Crystal	Space group	Method	Volume [Å³ per atom]
CsRbKSb	F-43m, cubic	r2SCAN	42.5
Ta8Al	I4/mmm, tetragonal	HSE06	17.9